Crystal; Symmetry; Theory; Remark; Calculated energy band gap [eV]
CrTi4S8; C2/m; HSE; -; 0.00
ErPS4; I4_1/acd, tetragonal; r²SCAN; 4f levels left out; 2.55
RbAmPS4; P2_1/m, monoclinic; HSE; -; 1.41
anhydrite III (CaSO4); P6_422, hexagonal; GW (G0W0@r2SCAN); -; 9.39
LaNiPH2; P63/mmc; HSE; -; 0.00
SrScPt2Ga2; P-3m1, trigonal; r²SCAN; -; 0.00
Cu2AuPS4; I-42m, tetragonal; HSE; -; 1.88
C18H20CoN4O6; P-1; HSE; -; 4.21